* HgPtVLi (F-43m): PBEsol bulk modulus 151 GPa